formula, space group, system, functional, remark, top optical phonon [cm-1]
RaCaSe2, "R-3m, No. 166", lattice fixed to that of RaPbSe2, PET-MAD-S 1.6 (machine-learned potential), without LO-TO splitting, 202
Al5P2As2Bi, "R3m, No. 160", -, r2SCAN meta-GGA, without LO-TO splitting, 441